reaction of Zr(OH)3Cl with H2O to form Zr(OH)4 and HCl in the gas phase; PW6B95-D3(BJ)//ωB97X-D3(BJ) (remark: the same calculation in ωB97M-V missed its lab check on activation energies; the saddle lies below the separated products); ΔH‡ (298 K, singlet path, vs. separated reactants): 23.8 kJ/mol